Simulation summary

Rb2Sn2SbP (P3m1) by r2SCAN+rVV10 shifted to the HSE06 gap => computed onset above band gap 0.12 eV, onset of direct absorption at 10 per μm 2.05 eV, direct absorption at 589 nm 12 per μm, efficiency of an ideal solar cell 0.5 μm thick by direct absorption 17.3 %
PrMg2Cu9 (P63/mmc) by r2SCAN meta-GGA => interband ε2 (0.5 eV) 176, interband ε2 (0.75 eV) 87, interband ε2 (1 eV) 48, interband ε2 (1.25 eV) 29, interband ε2 (1.5 eV) 17, interband ε2 (2 eV) 8.8
Ba3SrRu2O9 (P-3m1) by r2SCAN meta-GGA => largest spin moment within a sphere 1.42 μB
La₃ScSb₂ (lanthanum scandium antimonide) (Immm, orthorhombic) by r2SCAN+rVV10 => resistivity times mean free path along worst axis 46.6 ×10⁻¹⁶ Ω m², spin polarisation of current 35 %
Ba-Pt-In compound Ba₈PtIn₂ (C2/m, monoclinic) by r2SCAN meta-GGA => magnetisation 0.040 T, spin polarisation at Fermi level -17 %
Ba₂ZnP₂ (barium zinc phosphide) (Cmc2₁, orthorhombic) by r2SCAN+rVV10 => mean Bader charge (Ba) 1.32 e, mean Bader charge (Zn) 0.40 e, mean Bader charge (P) -1.52 e
KPb₂IrO₆ (potassium lead iridium oxide) (Pnnm, orthorhombic) by r2SCAN meta-GGA => states at Fermi level with spin-orbit coupling 0.22 per eV per atom
ZnSbO2Br (P21/m) by r2SCAN+rVV10 => electron effective mass 0.84 electron masses
Ni4As (I4/m) by r2SCAN meta-GGA => colour CIELAB (L*) 79, colour CIELAB (a*) 1, colour CIELAB (b*) 7, colour CIELAB (C*) 7
C36H36Fe2O2S2Sn (P1) by r2SCAN+rVV10 => computed least direct gap 2.94 eV, computed band gap with spin-orbit coupling 2.89 eV
Zr-Pt-Ga compound Zr₂Pt₉Ga (P4/mmm, tetragonal) by r2SCAN meta-GGA => plasma frequency 2.68 eV, rms Fermi velocity 3.63 ×10⁵ m/s, resistivity times mean free path 27.6 ×10⁻¹⁶ Ω m², lowest plasma frequency 2.39 eV, highest plasma frequency 2.82 eV, resistivity times mean free path along best axis 25.1 ×10⁻¹⁶ Ω m²
Ta₇Ru₆B₈ (tantalum ruthenium boride) (P6/m, hexagonal) by r2SCAN meta-GGA => bulk modulus 310 GPa